crystal & symmetry & case & theory & magnetic moment per atom [Bohr magnetons per atom] \\
\hline
Mn-Co-Ga compound MnCo2Ga8 & Cmmm & (110) surface plane, 12.8 Å thick film & DFT-r2SCAN & 0.30 \\